zb-GaN:Be,Hf with Be on 4.17% and Hf on 4.17% of cation sites (zero pressure, one Ga44Be2Hf2N48 SQS) was studied in r2SCAN+rVV10, where its effective coordination number of Ga equals 4.0, its d_mean(Ga), bond length equals 1.945 Å, its effective coordination number of Hf equals 4.0, its d_mean(Hf), bond length equals 2.031 Å, its effective coordination number of Be equals 4.0 and its d_mean(Be), bond length equals 1.824 Å.
Within r2SCAN+rVV10, zb-GaN:Be,Si with Be on 4.17% and Si on 4.17% of cation sites (zero pressure, one Ga44Be2Si2N48 SQS) is found to have an effective coordination number of Ga of 4.0, a d_mean(Ga), bond length of 1.941 Å, an effective coordination number of Si of 4.0, a d_mean(Si), bond length of 1.771 Å, an effective coordination number of Be of 3.9 and a d_mean(Be), bond length of 1.812 Å.
Within r2SCAN+rVV10, (Mg, Ta) co-doped layered hexagonal GaN with 8.33% Mg and 4.17% Ta on the cation sites, layers held flat (zero pressure, one Ga42Mg4Ta2N48 SQS) is found to have an effective coordination number of Ga of 3.6, a d_mean(Ga), bond length of 1.949 Å, an effective coordination number of Mg of 4.2, a d_mean(Mg), bond length of 2.083 Å, an effective coordination number of Ta of 4.2 and a d_mean(Ta), bond length of 1.982 Å.
(Be, Sn) co-doped layered hexagonal GaN with 4.17% Be and 4.17% Sn on the cation sites, layers held flat (zero pressure, one Ga44Be2Sn2N48 SQS) was studied in r2SCAN+rVV10, where its effective coordination number of Ga equals 3.4, its d_mean(Ga), bond length equals 1.929 Å, its effective coordination number of Be equals 3.0, its d_mean(Be), bond length equals 1.739 Å, its effective coordination number of Sn equals 4.3 and its d_mean(Sn), bond length equals 2.062 Å.